Hf2Mn3Si (space group C2/m) was studied in r²SCAN, where its DOS at the Fermi level (SOC included) equals 0.66 per eV per atom and its cohesive energy per atom with spin-orbit coupling (SOC) equals 4.80 eV atom⁻¹.
Ag2Au3Pd (space group No. 70) was studied in r²SCAN, where its avg. Im ε_inter for λ from 800 to 2500 nm equals 18.
Within r²SCAN, SrLaAgSi3 (space group Fmmm) is found to have a shortest Si–Si bond length of 2.35 angstrom, a shortest Ag–Si distance of 2.50 angstrom, a shortest La–Si distance of 3.21 angstrom and a shortest Sr–Ag distance of 3.31 angstrom.
Within r²SCAN, CaMgSi (space group No. 189) is found to have a ∂E_g/∂p of -16.9 meV/GPa, a calculated V(dE_g/dV) of 0.90 eV, a calculated direct-gap volume deformation potential a_V of 0.90 eV and an inverse volume compressibility of 53.4 GPa.
Within r²SCAN+rVV10, Ce2K3PuSe6 (space group No. 12) is found to have a Ce magnetic moment of 1.02 μ_B and a Pu magnetic moment of 4.83 μ_B.
K4PuSe8Y3 (space group No. 166) was studied in r²SCAN+rVV10, where its density-of-states mass of conduction electrons equals 9.1 m₀, its N_C (300 K) equals 6.9e+20 per cm³, its CB1–CB2 separation within the CBM spin channel equals 0.01 eV, its ΔE from CBM to opposite-spin CBM equals 0.55 eV, its hole density-of-states effective mass equals 15 m₀ and its N_V (300 K) equals 1.5e+21 per cm³.
Ba2Pt4SnZn3 (space group No. 115) was studied in r²SCAN, where its calculated energy gap equals 0.00 eV.
Within r²SCAN+U+rVV10, C14H26Mo2N3NaO17 (space group No. 1) is found to have an atomic volume of 8.9 Å³ per atom.